DFT results

Y2ZnSe4 in No. 63 by r2SCAN+rVV10 -> magnetization M 0.00 μB per atom
BaNi2P4 in Immm by r2SCAN meta-GGA -> magnetization M 0.00 μB per atom
CrTiN2 in No. 166 by r2SCAN meta-GGA -> magnetization M 0.51 μB per atom
AcGa2 in P6/mmm by r2SCAN+rVV10 -> magnetization M 0.00 μB per atom